Calculated properties

SnGe3Se3Te (space group Cm) by DFT-r2SCAN (remark: doubtful) => conduction-band effective mass 0.24 m0
monoclinic GaInSSe (space group P2/m, No. 10) by DFT-HSE06 => conduction-band effective mass 0.32 m0